First-principles data

Formula, Case, Theory, Remark, Thermodynamic threshold energy at 0 K [eV]
gas-phase dissociative electron attachment e⁻ + AlH2(NEt2) → AlH(NEt2) + H⁻, -, ωB97M-V//ωB97X-D3(BJ), not checked against measurements, 2.97
gas-phase dissociative ionization e⁻ + OPh → Ph + O⁺ + 2 e⁻, parent molecule: phenoxyl radical, B2GP-PLYP-D3(BJ)//ωB97X-D3(BJ), not checked against measurements; spin-contaminated, 18.85
the gas-phase dissociative ionization e⁻ + GaCl(OH2) → Ga(OH2)⁺ + Cl + 2 e⁻, -, r²SCAN-D4//ωB97X-D3(BJ), not checked against measurements, 10.15
gas-phase dissociative ionization e⁻ + TaCl2(OMe) → TaCl(OMe)⁺ + Cl + 2 e⁻, -, PBE0-D3(BJ)//ωB97X-D3(BJ), not checked against measurements, 11.82
the gas-phase ion-pair formation e⁻ + SnCl3Br → SnCl2Br⁺ + Cl⁻ + e⁻, -, PBE0-D3(BJ)//ωB97X-D3(BJ), not checked against measurements, 8.47
gas-phase DEA channel SnH3(NiPr2) + e⁻ → SnH3 + NiPr2⁻, -, r²SCAN-D4//ωB97X-D3(BJ), not checked against measurements, 1.53
ion-pair production in the gas phase (e + NHF2 → NF2⁺ + H⁻ + e), -, B2GP-PLYP-D3(BJ)//ωB97X-D3(BJ), not checked against measurements, 14.18
reaction MnI(CO)3(g) + e⁻ → MnI(CO)2(g) + CO⁺(g) + 2e⁻, -, PBE0-D3(BJ)//ωB97X-D3(BJ), not checked against measurements; a ground state's spin is unsure, 14.70
"gas-phase dissociative ionization e⁻ + Mo(C4H6)(CO)2 → Mo(CO)2⁺ + 1,3-C4H6 + 2 e⁻", ligand: butadiene, r²SCAN-D4//ωB97X-D3(BJ), not checked against measurements, 10.33
gas-phase dissociative electron attachment e⁻ + ZnH(NMe2) → ZnH⁻ + NMe2, -, ωB97M-V//ωB97X-D3(BJ), not checked against measurements, 2.12
reaction Ir(CO)(N2)(g) + e⁻ → Ir(N2)(g) + CO⁺(g) + 2e⁻, -, PBE0-D3(BJ)//ωB97X-D3(BJ), not checked against measurements, 16.97
electron-induced ion-pair dissociation of gaseous Rh(C2H4)(CO) into C2H4⁺ and Rh(CO)⁻, -, ωB97M-V//ωB97X-D3(BJ), not checked against measurements, 10.60
the gas-phase dissociative ionization e⁻ + SrMe2 → SrMe⁺ + CH3 + 2 e⁻, -, CCSD(T)//ωB97X-D3(BJ), not checked against measurements, 7.13
S-loss channel forming OsS2⁻ in DEA to gaseous OsS3, -, r²SCAN-D4//ωB97X-D3(BJ), "not checked against measurements; includes a large, rough spin-orbit shift", 2.33
gas-phase DI channel e⁻ + AlCl2 → 2e⁻ + AlCl⁺ + Cl, -, PBE0-D3(BJ)//ωB97X-D3(BJ), not checked against measurements, 12.24
gas-phase Ni(CO)⁺ production via e⁻ + Ni(CO)(PH3) → Ni(CO)⁺ + PH3 + 2e⁻, -, ωB97M-V//ωB97X-D3(BJ), "not checked against measurements; unsure, as CCSD(T) disagrees; the double hybrid and the other functionals disagree", 8.53